1. khatyrkite (Al2Cu), Cd at the Cu position, Cd doping level: 25%: DFT-LDA D(E) averaged from about 0.4 eV below to about 0.4 eV above E_F 0.305 states/eV per atom
2. Pb3Zr2TiO9 (P3m1), neutral Pb vacancy (site 1 of 3), 30-atom cell, from the pure elements: HSE06 hybrid DFT (remark: doubtful: it includes the strain energy of another functional's geometry) defect formation enthalpy ΔH_f 5.91 eV
3. MoAs (P3m1), neutral Mo interstitial, 36-atom cell: r2SCAN meta-GGA D(E) averaged from about 0.4 eV below to about 0.4 eV above E_F 0.466 states/eV per atom
4. RhSn2 (I4/mcm), Si at the Rh position, 1 out of 8: r2SCAN meta-GGA D(E) averaged from about 0.4 eV below to about 0.4 eV above E_F 0.403 states/eV per atom
5. KIrS2 (R-3m), (11-20) surface, 3.7 Å film: r2SCAN+D3(BJ) work function Φ 2.72 eV
6. PdNi4, (110) film, about 9 Å thick ({100} on the underlying cubic axes): DFT-LDA D(E) averaged from about 0.2 eV below to about 0.2 eV above E_F 1.762 states/eV per atom, spin polarization ratio near the Fermi energy -77.46 %, largest local magnetic moment (spin contribution) 0.771 μB
7. FeZn2Ga6 (P-62m): DFT (PBEsol) D(E) averaged from about 0.4 eV below to about 0.4 eV above E_F 0.549 states/eV per atom
8. CsThS2F (P21/m), (010) slab, 4.2 Å slab: r2SCAN meta-GGA γ_surf 0.52 J/m²